First-principles data

With PBEsol, we obtain for Si: silicon with 1 N and 2 S added, and 4 Si removed, in charge state +1, structure eaee41 a ΔE vs. initial structure of -1.68 eV.